SrMg3SnN4 (Cm), (010) surface, 6.9 Å film / optPBE-vdW / theoretical min. direct gap 0.304 eV
(010) Cd2OS surface (No. 8), 5.8 Å thick layer / HSE06 / theoretical min. direct gap 2.293 eV
SnTiHfS6 (No. 8), nanosheet, 1 ML / r²SCAN+D3(BJ) / theoretical min. direct gap 1.169 eV
InSiO3 (No. 162) / HISS / theoretical min. direct gap 5.152 eV / harmonic mean of the directional hole effective masses 0.607 m_0
layered LiRhO2 (R-3m), (11-20) surface, 4.6 Å film / HSE06 (remark: doubtful: the run may have ended in a false, metastable or unconverged electronic or spin state) / theoretical min. direct gap 0.387 eV
(100) ordered CdS0.2Te0.8 surface (No. 119), 4.5 Å thick layer / HSE06 / theoretical min. direct gap 2.406 eV
CaZnAsH (R-3m), (11-20) surface, 4.1 Å film / HSE06 / theoretical min. direct gap 2.802 eV
Ca2MgS3 (P-3m1), (11-20) surface, 9.7 Å film / HSE06 / theoretical min. direct gap 3.032 eV